| compound | space group | system | functional | result |
|---|---|---|---|---|
| Ba₂MoO₆Ti | I4/mmm, no. 139 | S_O, 1/18 substitution | r2SCAN+rVV10 | density of states within about 0.4 eV of the Fermi level 0.359 states/eV per atom |
| Ba2Sr8Mg | P4/mmm | - | HSE | density of states within about 0.4 eV of the Fermi level 1.224 states/eV per atom |
| Au₄InZn₃ | P4/mmm, no. 123 | Vac_Zn× (site 2 of 3), 32-atom simulation cell | AM05 | density of states within about 0.4 eV of the Fermi level 0.281 states/eV per atom |
| Pt₂Se₃Te | P2₁/m, no. 11 | - | rVV10 | density of states within about 0.4 eV of the Fermi level 0.348 states/eV per atom |
| Hf₃Te₂ | I4/mmm, no. 139 | Bi_Hf (13-fold site), 1/15 substitution | HSE06+D3(BJ) | density of states within about 0.4 eV of the Fermi level 0.422 states/eV per atom |
| Zr3N2S | P63/mmc | - | GGA-PBEsol | density of states within about 0.4 eV of the Fermi level 0.301 states/eV per atom |
| Sr2IrPt | R3m | - | GGA-PBEsol | density of states within about 0.4 eV of the Fermi level 0.852 states/eV per atom |
| GaMn₃Pt₁₂ | P4/mmm, no. 123 | Ir_Pt (site 3 of 5), x_Ir = 4.17% | r²SCAN | density of states within about 0.4 eV of the Fermi level 0.645 states/eV per atom; spin polarisation near the Fermi level 19.50 %; net spin moment of the cell 26.74 μB; largest spin moment on one atom 4.006 μB |